compound; symmetry; case; theory; shortest Cu–Sb separation, defect charge -1 [Å]; Cu dopant offset from the lattice site at q = -1 [Å]; shortest Cu–Sb separation, defect charge -2 [Å]; Cu dopant offset from the lattice site at q = -2 [Å]
ordered Ga0.5Al0.5Sb; P-4m2; Cu(Al) center, ordered phase of the alloy; DD-RSH-CAM; 2.54; 0.01; 2.54; 0.01